First-principles data

When the point defect Cr$_{Sn}$ in rutile SnO$_{2}$ (charge -1, spin 3/2, about D2h symmetry, nucleus: Sn with 6 O at 2.04 to 2.09 Å, 3.68 Å from the atom with the most spin, mean of 4 alike) is calculated with r2SCAN on HSE06 geometries (remark: the isotropic part lacks core polarization), the a$_{iso}$(¹¹⁹Sn) is -28.9 MHz and the ¹¹⁹Sn dipolar hyperfine coupling T (A∥ = a$_{iso}$ + 2T) is -1.09 MHz. When the Sn$_{Hf}$–Sn$_{Hf}$ pair in monoclinic HfO$_{2}$ (charge -1, spin 1/2, about C1 symmetry, nucleus: Sn with 6 O at 2.03 to 2.21 Å, part of the defect, 4.0 Å from the atom with the most spin) is calculated with HSE06 hybrid DFT (remark: this charge is never the stable one; the isotropic part lacks core polarization), the a$_{iso}$(¹¹⁹Sn) is -650 MHz and the ¹¹⁹Sn dipolar hyperfine coupling T (A∥ = a$_{iso}$ + 2T) is -7.07 MHz.